Calculated properties

formula; symmetry; case; experiment; method; bulk modulus [GPa]
LuNaPoTe; P3m1, No. 156; m/n superlattice, m = 3, n = 3; -; DFT (PBEsol); 31
C3Ge2Pb5; I-4m2, No. 119; -; -; r2SCAN meta-GGA; 63
GeIn2SnTe4; P2/m, No. 10; -; -; HSE06 hybrid DFT; 47
ZnSiSe3; R-3; -; -; DFT (PBEsol); 38
PbSe6Sn2Ta3; P-62m, No. 189; -; -; HSE06 hybrid DFT; 62
Ta2WTi2; I4mm; -; -; PET-OMat-S (machine-learned potential); 153
C3N6Y2; C2/m, No. 12; -; -; DFT (PBEsol); 109
Al2Ga2N3Sb; C2, No. 5; -; -; PET-OMAD-S (machine-learned potential); 128
MoSiTa2; Ama2, No. 40; -; -; PET-MAD-S 1.6 (machine-learned potential); 184
SbScSe3; P21/m, No. 11; -; -; DFT (PBEsol); 27
Al2SSi2Te; P2/m, No. 10; -; -; rVV10; 38
SeTe3W2; Cm, No. 8; -; -; rVV10; 42
NiAsTe; Pmn21; -; -; SevenNet-l3i5 (machine-learned potential); 90
Al2CaCu2Sc; P-3m1, No. 164; -; -; HSE06 hybrid DFT; 62
CsH6IrKRb; F-43m, No. 216; -; -; PET-OMAD-S+D3(BJ) (machine-learned potential); 29
Te; C2; -; Te (P3121): bulk modulus 23 GPa (298 K, isothermal); DFT (PBEsol); 37
SrCa2NSb; P4/mmm; -; -; PET-OMAD-S+D3(BJ) (machine-learned potential); 61
HfMoTi2; Immm, No. 71; -; -; DFT (PBEsol); 134
GaIn4N5; I-4m2, No. 119; -; -; PET-MAD-S 1.6 (machine-learned potential); 146
AgNiSb2; P-3m1, No. 164; -; -; DFT (PBEsol); 96
Au3PdTi2; P4mm, No. 99; -; -; DFT (PBEsol); 183
AsBaHMg; P3m1, No. 156; -; -; DFT (PBEsol); 41
CsNa2RbSe2; P4mm, No. 99; -; -; DFT (PBEsol); 20
La2NiCuGe2; P-6m2; -; -; PET-OMat-S (machine-learned potential); 77
HfSi2Ta2Zr; I4mm, No. 107; -; -; HSE06 hybrid DFT; 172
Au2HfZr; Pmmm, No. 47; -; -; PET-OMAD-S (machine-learned potential); 138
CsKSiTe4Zn; I222, No. 23; -; -; DFT-LDA; 24
CuNbRh2; P4/mmm, No. 123; -; -; SevenNet-0 (machine-learned potential); 224
NbAg5; P4/mmm; -; -; DFT (PBEsol); 134
AlTi2; P63/mmc, No. 194; -; -; r2SCAN meta-GGA; 123
AuPdZn; I4mm, No. 107; -; -; PET-OMAD-S (machine-learned potential); 158
C5V4W; P-6m2, No. 187; -; -; DFT (PBEsol); 321